At the DFT (r2SCAN) level, a (0 0 1)-oriented surface of triclinic La17CrSn6O36 (P1) shows a γ_surf of 0.5 J/m².

At the DFT (r2SCAN) level, hexagonal Li4PtIn (P6/mmm) shows a mean atomic volume of 15 Å³ per atom.